DFT results

compound; space group; system; theory; volume [Å³/atom]
AuSbS2; C2/m; at 1 GPa; PBE; 22